{"compound": "rhombohedral Rh₇Ga₂As₃", "space_group": "R3̄m", "method": "r2SCAN+rVV10", "shear modulus of elasticity [GPa]": 60, "Young modulus [GPa]": 164}
{"compound": "tetragonal Li₂SrGeTe₄", "space_group": "I4̄2m", "method": "HSE06", "calculated energy gap [eV]": 0.74}
{"compound": "La2Hf2O5S2", "space_group": "I4/mmm", "method": "the study of doping limits (r2SCAN, against HSE06's band edges)", "depth of the n-type pinning level below the bottom of the conduction band [eV]": -0.67, "p-type Fermi-level pinning energy above the valence-band maximum [eV]": 0.72}
{"compound": "cubic Mg₄As₂Se", "space_group": "Fd3̄m", "method": "r2SCAN", "net magnetization [μB per atom]": 0.00}